## Cu2RuO2F4 [C2/m, no. 12]
SOGGA11-X results
calculated smallest direct gap: 3.157 eV
median of the optical transition energies: 3.905 eV